LiNbO3 (lithium niobate) in P4mm
functional: DFT-PBE
lowest optical phonon at the zone centre (negative if imaginary): 168.0 cm⁻¹

MgO12PbSb4 in P-31m
functional: SevenNet-l3i5 (machine-learned potential)
lowest optical phonon at the zone centre (negative if imaginary): 60.28 cm⁻¹

3C-SiC in F-43m, +1% uniaxial strain along [001]
functional: GFN1-xTB (tight binding)
lowest optical phonon at the zone centre (negative if imaginary): 682.0 cm⁻¹

SnS (tin monosulfide), nanosheet, biaxial strain ε_∥ = +3%
functional: DFT (r2SCAN)
remark: doubtful: it relaxed to a cell whose proportions differ from the given one's by over 8%
lowest optical phonon at the zone centre (negative if imaginary): 64.32 cm⁻¹

α-tungsten trioxide in P4/nmm
functional: DFT-PBEsol
lowest optical phonon at the zone centre (negative if imaginary): -158.2 cm⁻¹

GdOBr (gadolinium oxybromide) in P4/nmm, (001) biaxial strain, ε = -2%
functional: SevenNet-l3i5+D3(BJ) (machine-learned potential)
lowest optical phonon at the zone centre (negative if imaginary): 74.86 cm⁻¹

cubic perovskite KSnI3 in Pm-3m, at 4 GPa
functional: DFT-PBEsol
remark: doubtful: the k-mesh, or the interpolation on it, may be too coarse
lowest optical phonon at the zone centre (negative if imaginary): -34.71 cm⁻¹

GeHf2O8Sn in Immm, uniaxial strain ∥ [100]: -1.2%
functional: DFT-PBEsol
lowest optical phonon at the zone centre (negative if imaginary): 54.52 cm⁻¹
mean electronic relative permittivity: 4.577
long-wavelength refractive index (mean over directions): 2.139

ScTaO4 (scandium tantalate) in Cmmm
functional: SevenNet-0 (machine-learned potential)
lowest optical phonon at the zone centre (negative if imaginary): 44.14 cm⁻¹

ordered In0.5Ga0.5N in P-4m2, uniaxial strain ∥ [001]: +3%
functional: SevenNet-l3i5 (machine-learned potential)
lowest optical phonon at the zone centre (negative if imaginary): 142.7 cm⁻¹

AsCe2O2 in I4/mmm
functional: SevenNet-0 (machine-learned potential)
lowest optical phonon at the zone centre (negative if imaginary): 57.11 cm⁻¹

hcp Ru in P63/mmc, -1.6% biaxial strain in the (10-10) plane
functional: PET-OMat-S (machine-learned potential)
lowest optical phonon at the zone centre (negative if imaginary): 201.0 cm⁻¹

NiSi2 in Fm-3m, +1.8% shear strain between [001] and [110]
functional: DFT-PBEsol
lowest optical phonon at the zone centre (negative if imaginary): 303.1 cm⁻¹

indium cadmium fluoride (In2CdF4) in I4/mmm
functional: CHGNet 0.3.0 (machine-learned potential)
lowest optical phonon at the zone centre (negative if imaginary): -60.07 cm⁻¹

GeO8Si2Sn in Pmmm
functional: SevenNet-0 (machine-learned potential)
lowest optical phonon at the zone centre (negative if imaginary): 75.59 cm⁻¹

ordered Hf0.5Zr0.5O2 in P-4m2
functional: rev-vdW-DF2
lowest optical phonon at the zone centre (negative if imaginary): 106.6 cm⁻¹

F2In2MgN2 in F-43m
functional: SevenNet-0 (machine-learned potential)
lowest optical phonon at the zone centre (negative if imaginary): 16.50 cm⁻¹

scandium chromium hydride (ScCrH2) in Pmmm, uniaxial strain ∥ [001]: +1%
functional: DFT-PBEsol
lowest optical phonon at the zone centre (negative if imaginary): 165.7 cm⁻¹

Sr2TiPbO6 in P4/mmm
functional: SevenNet-l3i5 (machine-learned potential)
lowest optical phonon at the zone centre (negative if imaginary): -286.1 cm⁻¹

L12 ScIr3 in Pm-3m, on the lattice of ScPt3
functional: DFT (r2SCAN)
lowest optical phonon at the zone centre (negative if imaginary): 101.2 cm⁻¹

MgGeN2 in R3m, +0.8% biaxial strain in the (0001) plane
functional: MACE-MPA-0+D3(BJ) (machine-learned potential)
lowest optical phonon at the zone centre (negative if imaginary): 146.5 cm⁻¹

strontium palladium oxide (Sr2PdO3) in Immm, uniaxial strain ∥ [001]: +2%
functional: WC
lowest optical phonon at the zone centre (negative if imaginary): -127.7 cm⁻¹

ordered HgS0.5Te0.5 in P3m1, lattice parameters set to Cd2STe values
functional: PET-MAD-S 1.6+D3(BJ) (machine-learned potential)
lowest optical phonon at the zone centre (negative if imaginary): 20.89 cm⁻¹

tetragonal yttrium dicarbide in I4/mmm
functional: DFT-PBEsol
lowest optical phonon at the zone centre (negative if imaginary): 339.5 cm⁻¹